compound	system	method	remark	thermodynamic threshold (T = 0 K) [eV]
reaction WH2F(g) + e⁻ → WH2⁺(g, rearranged) + F⁻(g) + e⁻	-	B2GP-PLYP-D3(BJ)//ωB97X-D3(BJ)	not checked against measurements	10.77
the gas-phase dissociative ionization e⁻ + Ta(NtBu)(NH2)3 → Ta(NtBu)(NH2)2⁺ + NH2 + 2 e⁻	-	PBE0-D3(BJ)//ωB97X-D3(BJ)	not checked against measurements	10.56
the gas-phase dissociative ionization e⁻ + ZrCl2(OEt) → ZrCl(OEt)⁺ + Cl + 2 e⁻	-	r2SCAN-D4//ωB97X-D3(BJ)	not checked against measurements	11.71
gas-phase dissociative ionization e⁻ + GaH3(PMe3) → GaH2(PMe3) + H⁺ + 2 e⁻	-	B2GP-PLYP-D3(BJ)//ωB97X-D3(BJ)	not checked against measurements	16.96
appearance of Br⁺ from gaseous CF2BrCF2Br under electron impact (co-products: CF2BrCF2 + 2 e⁻)	parent molecule: 1,2-dibromotetrafluoroethane	B2GP-PLYP-D3(BJ)//ωB97X-D3(BJ)	this method's mean absolute error is over its lab check's limit	14.42
dissociative electron capture by gaseous OsOF4 to give OsOF3⁻ and atomic fluorine	-	B2GP-PLYP-D3(BJ)//ωB97X-D3(BJ)	not checked against measurements	0.26
gas-phase DEA reaction e⁻ + RhBr → Rh⁻ + Br	-	r2SCAN-D4//ωB97X-D3(BJ)	not checked against measurements; includes a large, rough spin-orbit shift; an atom's spin-orbit lowering may be too small	2.14
the gas-phase ion-pair formation e⁻ + SnOCl2 → SnCl2⁺ + O⁻ + e⁻	-	CCSD(T)//ωB97X-D3(BJ)	not checked against measurements	11.00
electron-attachment-induced CO loss from gas-phase Ru(C2H4)(CO) giving Ru(C2H4)⁻	-	r2SCAN-D4//ωB97X-D3(BJ)	not checked against measurements; a ground state's spin is unsure	1.75
electron-induced heterolytic cleavage NiPr2 → (CH3)2CHNC(CH3)2⁺ + H⁻ in the gas phase	parent molecule: diisopropylaminyl radical	r2SCAN-D4//ωB97X-D3(BJ)	not checked against measurements	8.48
gas-phase dissociative ionization e⁻ + InMe2(NMe2) → InMe2⁺ + NMe2 + 2 e⁻	-	CCSD(T)//ωB97X-D3(BJ)	not checked against measurements	8.65
the gas-phase dissociative electron attachment e⁻ + 4-ClC6H4NH2 → C6H5ClN⁻ (SMILES [NH]c1ccc(Cl)cc1) + H	parent molecule: 4-chloroaniline	PBE0-D3(BJ)//ωB97X-D3(BJ)	not checked against measurements	2.01
the gas-phase dissociative ionization e⁻ + GeMe3(NHtBu) → GeMe2(NHtBu) + CH3⁺ + 2 e⁻	-	B2GP-PLYP-D3(BJ)//ωB97X-D3(BJ)	not checked against measurements	13.03
dissociative electron capture by gaseous SbCl5 to give SbCl4⁻ and atomic chlorine	-	CCSD(T)//ωB97X-D3(BJ)	not checked against measurements	-1.93
the gas-phase dissociative ionization e⁻ + Nb(NtBu)(OH)2 → Nb(OH)2 + NtBu⁺ (rearranged) + 2 e⁻	-	r2SCAN-D4//ωB97X-D3(BJ)	not checked against measurements	10.97
reaction GaH3(thf)(g) + e⁻ → GaH3⁻(g) + THF(g)	thf: tetrahydrofuran	ωB97M-V//ωB97X-D3(BJ)	not checked against measurements	0.46